Cd2OS [#156], neutral vacant Cd site (Va_Cd) (next to 1 O), 36-atom cell, μi = μi(pure element) | r²SCAN+D4 | formation energy: 3.7 eV